Within GGA-PBEsol, polar orthorhombic (Pca21) HfO2 with Lu on 6.25% of the cation sites and compensating vacancies on 1.56% of the O sites ((001) film at -2% biaxial strain, one quasi-random Hf30Lu2O63 cell, single domain, axis 1 the long one and 3 along the polarization as counted from fluorite) (remark: not checked against measurements) is found to have an elastic stiffness coefficient c44 (Voigt notation) of 88 GPa, an elastic stiffness coefficient c55 (Voigt notation) of 93 GPa and an elastic stiffness coefficient c66 (Voigt notation) of 135 GPa.
A Ga atom (neighbours O at 1.83, 1.89 and 1.89 Å; nearest metal Zn at 2.73 Å; 1.82 Å from the defect) with the most spin in its sphere at an O vacancy holding one H (charge 0; as H on metal; the missing O was bonded to 2 Ga and 1 Zn; nearest metals Ga at 1.8 Å, Ga at 1.8 Å, Zn at 1.9 Å, Zn at 3.3 Å and Zn at 3.4 Å) in a-GaZnO (Ga:Zn = 1:5) was studied in HSE06 on r²SCAN geometries (remark: not checked against measurements; a learned potential made the glass; it may ionize in a larger cell; this method's Ga and In couplings were 30 to 70% too small in two measured radicals; the isotropic part lacks core polarization; this form is never the stable one in HSE06), where its Fermi contact term of the ⁶⁹Ga nucleus equals 3072 MHz, its ⁶⁹Ga principal HFCC (smallest in magnitude) equals 2987 MHz, its intermediate-magnitude ⁶⁹Ga A-tensor principal component equals 2988 MHz and its ⁶⁹Ga hyperfine tensor eigenvalue of greatest magnitude equals 3240 MHz.